Computed values

crystal & space group & measured & method & result \\
\hline
Cu$_2$NiGeS$_4$ & C2, monoclinic & - & r²SCAN shifted to the HSE06 gap & long-wavelength limit of the optical refractive index n$_∞$ 3.41; high-frequency dielectric constant 11.6; n(589 nm) 2.85; birefringence in the long-wavelength limit 0.070; birefringence Δn at 589 nm 0.152; direct absorption onset at α = 1 μm⁻¹ 1.44 eV \\
Lu$_4$Zr$_3$O$_{12}$ & P1, triclinic & - & r²SCAN shifted to the HSE06 gap & long-wavelength limit of the optical refractive index n$_∞$ 2.01; high-frequency dielectric constant 4.05; n(589 nm) 2.04; birefringence in the long-wavelength limit 0.042; birefringence Δn at 589 nm 0.046; Abbe's number 46 \\
CsTl(SeO4)2 & R-3 & - & r²SCAN shifted to the HSE06 gap & long-wavelength limit of the optical refractive index n$_∞$ 1.76; high-frequency dielectric constant 3.09; n(589 nm) 1.79; birefringence in the long-wavelength limit 0.013; birefringence Δn at 589 nm 0.017; Abbe's number 30 \\
rhodochrosite (manganous carbonate) & - & refractive index = 1.738 (calcite type, geometric mean of ordinary (twice) and extraordinary indices), size of the birefringence = 0.22 (rhodochrosite, at 589 nm) & r²SCAN+U shifted to the HSE06 gap & long-wavelength limit of the optical refractive index n$_∞$ 1.75; high-frequency dielectric constant 3.06; n(589 nm) 1.77; birefringence in the long-wavelength limit 0.200; birefringence Δn at 589 nm 0.213; Abbe's number 48 \\
Na$_2$SrThTe$_4$ & P2/m, monoclinic & - & r²SCAN+rVV10 shifted to the HSE06 gap & long-wavelength limit of the optical refractive index n$_∞$ 2.53; high-frequency dielectric constant 6.41; n(589 nm) 2.85; birefringence in the long-wavelength limit 0.133; birefringence Δn at 589 nm 0.206; direct absorption onset at α = 1 μm⁻¹ 2.64 eV \\
ZrSn$_2$F$_8$ & C2/m, monoclinic & - & r²SCAN+rVV10 shifted to the HSE06 gap & long-wavelength limit of the optical refractive index n$_∞$ 1.69; high-frequency dielectric constant 2.84; n(589 nm) 1.72; birefringence in the long-wavelength limit 0.062; birefringence Δn at 589 nm 0.077; Abbe's number 29 \\
TlYMo$_2$O$_8$ & P$\bar{3}$m1, trigonal & - & r²SCAN shifted to the HSE06 gap & long-wavelength limit of the optical refractive index n$_∞$ 1.88; high-frequency dielectric constant 3.55; n(589 nm) 1.93; birefringence in the long-wavelength limit 0.042; birefringence Δn at 589 nm 0.041; Abbe's number 27 \\
LiBeGaCl$_4$ & P2$_1$/m, monoclinic & - & r²SCAN+rVV10 shifted to the HSE06 gap & long-wavelength limit of the optical refractive index n$_∞$ 1.86; high-frequency dielectric constant 3.48; n(589 nm) 1.91; birefringence in the long-wavelength limit 0.058; birefringence Δn at 589 nm 0.064; Abbe's number 28 \\
MnPdTeO$_6$ & P$\bar{3}$1c, trigonal & - & r²SCAN+U shifted to the HSE06 gap & long-wavelength limit of the optical refractive index n$_∞$ 2.46; high-frequency dielectric constant 6.05; n(589 nm) 2.79; birefringence in the long-wavelength limit 0.247; birefringence Δn at 589 nm 0.310; direct absorption onset at α = 1 μm⁻¹ 2.49 eV \\
TlScMo$_2$O$_8$ & P$\bar{3}$m1, trigonal & - & r²SCAN shifted to the HSE06 gap & long-wavelength limit of the optical refractive index n$_∞$ 1.94; high-frequency dielectric constant 3.77; n(589 nm) 1.99; birefringence in the long-wavelength limit 0.033; birefringence Δn at 589 nm 0.031; Abbe's number 26 \\
RbKSnO$_3$ & C2/c, monoclinic & - & r²SCAN shifted to the HSE06 gap & long-wavelength limit of the optical refractive index n$_∞$ 1.71; high-frequency dielectric constant 2.94; n(589 nm) 1.74; birefringence in the long-wavelength limit 0.056; birefringence Δn at 589 nm 0.061; Abbe's number 31 \\
RuAs$_3$ & P$\bar{1}$, triclinic & - & r²SCAN shifted to the HSE06 gap & long-wavelength limit of the optical refractive index n$_∞$ 4.07; high-frequency dielectric constant 16.6; n(589 nm) 4.98; birefringence in the long-wavelength limit 0.273; birefringence Δn at 589 nm 0.414; direct absorption onset at α = 1 μm⁻¹ 1.59 eV \\